Calculated properties

## Y₈MnFe₄Sc₂GaO₂₄ (Cc, #9)
HSE06 results
calculated band gap with spin-orbit coupling: 2.73 eV